First-principles data

crystal	space group	theory	modulus of rigidity [GPa]	E [GPa]
hexagonal antiperovskite Ba3BiN	-	r2SCAN+rVV10	17	42
Hf7ZrO16	#1	r2SCAN	117	298
B2P2H7F3	#1	r2SCAN+rVV10	5	12
B3ON2H	#8	r2SCAN+rVV10	31	77
β-gallium monoselenide	#194	r2SCAN+D4	19	46
Li2La2Pr4Ga	#139	r2SCAN	17	42
BaSr3CdZn3Sn19	#160	r2SCAN+rVV10	17	45
CsAgF2	#123	r2SCAN	15	39